Computed values

Cd<sub>2</sub>CuF<sub>8</sub> (space group No. 12) by hybrid DFT (HSE06) => max. abs. magnetic moment per Cu atom (within atomic spheres) 0.66 μ_B, max. abs. magnetic moment per F atom (within atomic spheres) 0.11 μ_B